First-principles data

In3P2As (Imm2, No. 44) / GFN1-xTB (tight binding) / V/N 27.0 Å³/atom